We ran PBEsol ΔSCF on r2SCAN+rVV10 geometries on a surface Hf atom (bonded to 6 O, and to O of the adsorbate; 3.1 Å below the adsorbate-free surface's top heavy atom) beside reacted hexafluoroacetylacetone (enol) (split into C5HF6O2 (on Hf) and H (on O)) on amorphous HfO2 surface with OH at an areal density of 6.7 nm⁻² (coverage 0.84 per nm²) (remark: its lab check passed, but had no case like this; one small patch, and a learned potential made the glass; its calibration, in a metal, may not carry over; other products may be lower; less sure for a transition metal in a compound) and found that its core-level Hf 4f7/2 binding energy (from the vacuum level of the adsorbate-free surface, calibrated to one measured line) is 20.78 eV.